## gaseous AlMe2(SiMe3)⁻, doublet, anion of: dimethyl(trimethylsilyl)aluminium
ωB97X-D3(BJ) results
Hirshfeld charge q(Al): 0.04 e
charge per CH3 ligand (Hirshfeld): -0.34 e
Hirshfeld charge on the trimethylsilyl ligand: -0.37 e
Al Hirshfeld spin population: 0.71
Hirshfeld spin population ρ_spin of each coordinated methyl group: 0.07
Hirshfeld spin population on the trimethylsilyl ligand: 0.15

## clean ruthenium (0001) surface, RuO4 adsorbed on a full inhibitor layer of butylamine (bound by BuNH2 → C4H10N* + ½ H2; 2.5 per nm²), 1.57 nm² periodic slab model
transition-state theory on optB88-vdW//r2SCAN+rVV10 results
remark: not checked against measurements; with estimated vibrations
Arrhenius activation energy for molecular desorption (250 °C): 4.57 eV
log10 of the first-order rate constant for molecular desorption in s⁻¹ at 150 °C: -36.7
log10 of the first-order rate constant for molecular desorption in s⁻¹ at 250 °C: -26.3
log10 of the first-order rate constant for molecular desorption in s⁻¹ at 350 °C: -19.2

## corundum (Al2O3), rhodium substitutional on aluminum, μ_tot(q = -2) = 2 μB, μ_tot(q = -3) = 1 μB
HISS results
remark: one charge is never the lowest (negative U); this method missed its lab check
(3-/2-) charge transition level above the VBM: 8.91 eV
(3-/2-) charge transition level below the CBM: 0.54 eV

## amorphous InGaZnO4 of low density (4.75 g/cm³), O atom (bonded to 3 In; 3.97 Å from the defect) at an O vacancy holding two H (charge 0; as two H on metals; the missing O was bonded to 2 In, 1 Ga and 1 Zn; nearest metals Zn at 2.0 Å, Ga at 2.4 Å, In at 2.5 Å, In at 2.5 Å and Ga at 3.3 Å)
DFT-r2SCAN results
remark: such values missed their lab check; a learned potential made the glass
¹⁷O C_Q: 2.88 MHz
electric field gradient asymmetry parameter: 0.85

## amorphous gallium zinc oxide with an atomic Ga:Zn ratio of 1:1, H atom (neighbours Ga at 1.70 Å (which has 3 O), Zn at 1.70 Å (3 O); nearest O at 2.61 and 2.76 Å) at an O vacancy holding one H (charge 0; as H on metal; the missing O was bonded to 2 Ga and 2 Zn; nearest metals Zn at 1.9 Å, Ga at 2.1 Å, Ga at 2.1 Å, Zn at 2.3 Å and Zn at 3.2 Å)
LAK on r2SCAN geometries results
remark: a learned potential made the glass; this form is never the stable one in HSE06
s-orbital spin population in the atom's PAW sphere: 0.007 electrons

## hexagonal Al3Y [P6_3/mmc], missing aluminum atom
RPBE results
remark: the same calculation in r2SCAN missed its lab check on diffusion in compounds
effective energy of formation of the defect at 300 °C, stoichiometric crystal: 1.44 eV

## gaseous AlCl3(NCMe)⁺, doublet, cation of: (acetonitrile)trichloroaluminium
ωB97X-D3(BJ) results
center-to-ligand d_min(Al–Cl): 2.040 Å
maximum Al–Cl distance (central atom to ligand): 2.168 Å
Al–N distance: 1.901 Å
smallest chlorine–aluminum–chlorine angle: 76 °
maximum Cl-Al-Cl angle: 125 °
narrowest Cl–Al–N angle: 107 °

## BF3/m-HfO2(-111) (clean surface), molecular adsorption, coverage 0.76 nm⁻²
HSE06-D3//r2SCAN+rVV10 results
remark: not checked against measurements
adsorption energy, negative when adsorption is favourable: -2.43 eV

## monoclinic Hf0.5Zr0.5O2, space group P21/c, doped with ytterbium (18.8% of cation sites) and containing 4.69% compensating oxygen vacancies, σ = 0, single SQS configuration, Hf13Zr13Yb6O61
DFT (LDA) results
remark: not checked against measurements; the polar phase is strongly distorted; the monoclinic phase is strongly distorted
total energy difference with respect to the polar Pca2_1 polymorph: -9.6 meV per formula unit

## amorphous-state AlF3, reaction AlI* + 2 F* → Al vacancy + AlF2I(g) at a top Al atom (originally bonded to 5 F), in-plane supercell area: 1.39 nm2
ωB97M-V//r2SCAN+rVV10 results
remark: not checked against measurements; one site of one small amorphous model
E_des of the etch product: 4.06 eV

## polar orthorhombic (Pca21) HfO2 with Al on 3.12% of the cation sites and V on 3.12% of the cation sites, stress-free, one quasi-random Hf30AlVO64 cell
DFT-PBEsol results
remark: not checked against measurements
unit-cell edge length a: 5.241 Å
b-axis lattice constant: 4.998 Å
c-axis lattice parameter: 5.030 Å

## gaseous Sb(SiMe3)2, name: bis(trimethylsilyl)antimony
ωB97X-D3(BJ) results
center-to-ligand Sb-Si separation: 2.534 Å
Si–Sb–Si angle: 96 °

## aqueous reaction H2O2 + [Si(OH)3(OIn(OH)3)]⁻ → [In(OH)3(OOH)]⁻ + Si(OH)4, purely implicit solvation in pure water, undissociated molecules at 1 M
ωB97M-V/C-PCM//B3LYP-D4 results
remark: checked against only a few measurements
Δ_rG(25 °C): 26.7 kJ mol⁻¹

## amorphous In-Ga-Zn-O (In:Ga:Zn = 1:3:2), O atom (neighbours Ga at 1.86 Å (which has 4 O), Ga at 1.91 Å (4 O), Zn at 1.98 Å (4 O), Ga at 2.29 Å (6 O); 3.93 Å from the defect) at interstitial H (charge -1; as H on metal; nearest metals In at 1.7 Å, Zn at 1.9 Å, Ga at 2.3 Å, Ga at 2.9 Å and In at 3.3 Å)
LAK ΔSCF on r2SCAN geometries results
remark: not checked against measurements; a learned potential made the glass; usually not the lowest form at this charge; without the cell's charged background, about 0.2 eV higher per unit of positive charge
ΔBE(O 1s) relative to the O mean in the defect-free film: 0.05 eV

## Pt_5 on clean β-Si3N4(0001), unreacted with the surface
r2SCAN+rVV10 results
remark: this method missed its lab check; the surface is metastable, as it has a lower form
energy of the heaped or upright form less the flat-lying form: 0.72 eV

## Si, iridium on a lattice site, neutral charge state, 1 unpaired electron, defect concentration 1 × 10²⁰ cm⁻³
r2SCAN + T-matrix and Boltzmann transport results
remark: this method missed its lab check; leaves out scattering by the defect's spin or reorientation; rough, as its electronic state depends on the k-points
phonon thermal conductivity degradation (T = 300 K): 72 %
extra thermal resistivity at T = 300 K: 15 m K/kW

## ionizing electron–Ru(CO)3(PH3) collision producing Ru(CO)3 + PH3⁺ + 2e in the gas phase
B2GP-PLYP-D3(BJ)//ωB97X-D3(BJ) results
remark: not checked against measurements
minimum energy thermochemically required for the reaction at 0 K: 11.45 eV

## pyridine adsorbed on bare wurtzite ZnO(10-10), molecular adsorption, coverage 0.75 nm⁻²
HSE06-D3//r2SCAN+rVV10 results
adsorption energy, negative when adsorption is favourable: -1.52 eV

## AlN(10-10) passivated with one NH2 group on every outermost Al and one H atom on every outermost N, band of the N-H stretch of hydrogen-bonded NH bonded to three Al (one mode per cell) at the reacting site after the step N-H* + MoO2Cl2 → N-MoO2Cl* + HCl, slab model with a cell area of 0.9 nm²
r2SCAN+rVV10 results
remark: not checked against measurements; the product may have lower forms
out-of-plane IR intensity per cell: 82 km/mol

## Cl⁻ production by DEA to gas-phase NbCl5 with NbCl4 as the neutral fragment
B2GP-PLYP-D3(BJ)//ωB97X-D3(BJ) results
remark: not checked against measurements
minimum energy thermochemically required for the reaction at 0 K: -0.50 eV

## elementary step CH3CHCH2* → CH3CHCH* + H* at the Co/Si-terminated (100) surface of CoSi
RPBE//rev-vdW-DF2 results
remark: not checked against measurements
reaction energy E_rxn, non-interacting separate adsorbates: 0.15 eV

## 4H-SiC [P63mc], Cl on C's site next to interstitial H, 4H polytype, charge +1, C1 symmetry, local vibrational mode: the 2nd highest of 3, a bend or wag of H across its bond to Si
DFT-r2SCAN results
deuterium isotopic shift Δν in the harmonic approximation (D substituted for the defect H): -360.6 cm^-1
harmonic isotopic frequency ratio ω_H/ω_D (D substituted for the H atom of the defect): 1.347

## HfZrO4 [Pc], La on Hf's site, polar orthorhombic phase, Hf and Zr in alternate (001) planes, charge 0, spin 1/2, about C1 symmetry
r2SCAN on HSE06 geometries results
remark: a lower, rearranged state exists; the defect's images may have set the spin's place
spin population summed over all Hf atoms: -0.03 electrons
spin population summed over all La atoms: 0.01 electrons
spin population summed over all O atoms: 1.03 electrons
spin population summed over all Zr atoms: -0.01 electrons

## the 180° domain wall on (21-30) in wurtzite Ga0.565Sc0.435N, an IDB* with a kink every 2½ cells, whose step moves those kinks, one random arrangement of 216 sites
r2SCAN+rVV10 results
mean Ga bond length in the bulk-like region of a domain: 1.968 Å
mean Sc bond length in the bulk-like region of a domain: 2.080 Å
l_av(Ga), domain wall: 1.970 Å
l_av(Sc), domain wall: 2.078 Å

## free-standing ZrO2 slab (parent phase: polar orthorhombic Pca21, orientation: (100), cation layers: 6), polar axis along c, 1 NH3 adsorbed on each surface per 26 Å² cell
r2SCAN on r2SCAN+rVV10 geometries results
remark: not checked against measurements; sensitive to the arrangement of H
size of the vacuum-level shift from one face to the other: 0.00 eV

## vapor-phase HCl addition to WOCl4 producing W(OH)Cl5
ωB97M-V//ωB97X-D3(BJ) results
quantum tunnelling correction factor at 100 °C from the Eckart model for the highest transition state: 4.3
quantum tunnelling correction factor at 200 °C from the Eckart model for the highest transition state: 2.3
quantum tunnelling correction factor at 300 °C from the Eckart model for the highest transition state: 1.8
quantum tunnelling correction factor at 400 °C from the Eckart model for the highest transition state: 1.5

## CHNH2* → NH2* + CH* on Al/Ni-terminated NiAl(110)
harmonic transition-state theory on r2SCAN+rVV10//rev-vdW-DF2 results
remark: the same calculation in rev-vdW-DF2 missed its lab check on barriers
log10(k_1/s⁻¹), forward step, T = 200 °C: 4.8
log10(k_1/s⁻¹), forward step, T = 300 °C: 6.4
log10(k_1/s⁻¹), forward step, T = 400 °C: 7.6
log10 of the site-normalized backward rate constant in s⁻¹ at unit coverages, 300 °C: 1.2

## the second intermediate in the aqueous cleavage of the Si-O bond of Si(CH=CH2)(OH)2-OSiH3 (a cluster model of a low-k film or a silane's monolayer) by HF, 3 further explicit waters, etchant at 1 mol/L, associative path; at this point: adduct
ωB97M-V/SMD//B3LYP-D4 results
Wiberg bond order between the central Si and the leaving O: 0.35
q_IAO(central Si): 1.82 e
IAO atomic charge on the departing O atom: -0.85 e
Wiberg index of the Si–F bond just formed: 0.51

## wurtzite-phase AlN(0001) layer between two aluminum (111) contacts held at the same potential, film thickness 10 cation planes, face-centered cubic aluminum strained in-plane to match the film, atomically sharp interfaces, single-domain state
PBEsol on r2SCAN+rVV10 geometries results
remark: not checked against measurements; an electrode reconstructed
internal electric field along the film normal (positive along the polarization): 0.3 MV/cm

## glassy Ga2O3, O atom (bonded to 3 Ga; 2.50 Å from the defect) at interstitial H (charge +1; as a hydroxyl; nearest metals Ga at 2.2 Å, Ga at 2.3 Å, Ga at 2.6 Å, Ga at 2.9 Å and Ga at 2.9 Å)
HSE06 on r2SCAN geometries results
remark: such values missed their lab check; a learned potential made the glass; includes a lasting rearrangement of the glass
¹⁷O C_Q: 5.70 MHz

## in-layer Fe interstitial defect in free-standing ML 2H-MoS2
rev-vdW-DF2 results
remark: the same atoms are lower as another defect; its spin or shape changed in this method; not checked against measurements
E^f[D^0] with bcc Fe as the Fe reservoir: 4.56 eV

## Si-terminated fluorite CoSi2(111) / 7 atomic planes of Ta-terminated rock-salt TaN(111) / Si-terminated fluorite CoSi2(111) junction, stack listed bottom to top, 9:13:9 surface unit cells, maximum strain 0.4%, twist between close-packed rows of successive crystals 14° then 14°, leads aligned
DFT-r2SCAN results
remark: an idealized interface; a lower structure may exist
net Bader charge per unit area of the lower CoSi2: -5.1 e/nm²
TaN net Bader charge per unit interface area: 10.3 e/nm²
net Bader charge per area σ_Bader of the upper CoSi2: -5.2 e/nm²